Within DFT-r2SCAN, Cu2ZnTiS4 [I-4] is found to have a density of 4.06 g/cm³, an energy above competing phases of 32 meV/atom and a cohesive energy of 4.12 eV/atom.